DFT results

At the rSCAN level, GeSi2 [P-3m1] (+1.2% biaxial strain in the (0001) plane) shows a theoretical lowest direct bandgap of 0.586 eV.

According to PBEsol, AlBN2 [P3m1] (-0.75% (0001) biaxial strain) has a theoretical lowest direct bandgap of 5.061 eV.